DFT results

Hf1 Mo3 S6 Te2 (P3m1, #156) by r2SCAN+D3(BJ) -> near-Fermi-level density of states (DOS, window half-width ≈ 0.4 eV) 0.171 states/eV per atom
As4 Be1 Pb2 Zn1 (Fmm2, #42) by DFT-r2SCAN -> near-Fermi-level density of states (DOS, window half-width ≈ 0.4 eV) 0.097 states/eV per atom